We ran rev-vdW-DF2//r2SCAN+rVV10 on the etch step *RhF3 + *F → RhF4(g) (the Rh is an adatom, and takes F from the terrace) on Rh(111) with a terrace F coverage of 1.0 nm⁻² (0.99 nm² supercell) (remark: not checked against measurements; its electronic state is in doubt; r2SCAN+rVV10's magnetism here may be an artefact; the initial surface has a lower form; the open-shell product is less sure) and found that its ΔEr for forming the separated products is 3.62 eV. We ran rev-vdW-DF2 on the reaction CHCHC* → CHC* + CH* on Ir(211) precovered with 5.5 O per nm² (1.09 nm² cell) (remark: not checked against measurements) and found that its reaction energy with each species adsorbed separately is -0.30 eV.